Calculated properties

In3GaAl2As6 (space group Cm, monoclinic), Sn substituting for In (site 2 of 3), on 1 of 9 sublattice sites by vdW-DF3-opt1 (remark: doubtful: it includes the strain energy of another functional's geometry) → ΔE_sub 1.0 eV
BaNi3Ge2 (space group P63/mmc), In substituting for Ge, 1 in 12 by r2SCAN meta-GGA → ΔE_sub 0.9 eV
Hf2N2O (space group P21/m, monoclinic), As substituting for N (4-fold site), on 1 of 16 sublattice sites by PET-OMat-S (machine-learned potential) → ΔE_sub 3.3 eV
Ag2V3S6Te (space group P-62m, hexagonal), Cu substituting for Ag, on 1 of 6 sublattice sites by HSE06 hybrid DFT → ΔE_sub 0.2 eV
BiSbAs2 (space group Pm, monoclinic), Si substituting for As (next to 2 Bi and 4 Sb), on 1 of 16 sublattice sites by PET-OMAD-S (machine-learned potential) → ΔE_sub 0.6 eV
Ag3SbS2Se2 (space group C2, monoclinic), As substituting for S, on 1 of 8 sublattice sites by HSE06 hybrid DFT (remark: doubtful: it includes the strain energy of another functional's geometry) → ΔE_sub 1.4 eV
langasite-type Sr3Fe3Si2SbO14, Zn substituting for Fe, on 1 of 6 sublattice sites by r2SCAN+rVV10 (remark: not the ground state) → ΔE_sub 1.2 eV
Rh4ZnGe2 (space group P4/mmm, tetragonal), Cd substituting for Zn, on 1 of 4 sublattice sites by HSE06 hybrid DFT → ΔE_sub 1.6 eV
La2W2O9 (space group P-1, triclinic), Pb substituting for La (site 2 of 2), on 1 of 4 sublattice sites by r2SCAN meta-GGA → ΔE_sub 8.4 eV
Ba2BiTaO6 (space group R-3), Y substituting for Ta, 1 in 4 by r2SCAN+D3(BJ)-ATM → ΔE_sub 2.6 eV
NaY2AgSe4 (space group P2/m, monoclinic), Mg substituting for Ag, on 1 of 4 sublattice sites by HSE06 hybrid DFT (remark: doubtful: it includes the strain energy of another functional's geometry) → ΔE_sub -0.7 eV
TiS3 (space group P21/m, monoclinic), Pd substituting for Ti, on 1 of 8 sublattice sites by HSE06 hybrid DFT (remark: doubtful: it includes the strain energy of another functional's geometry) → ΔE_sub 4.8 eV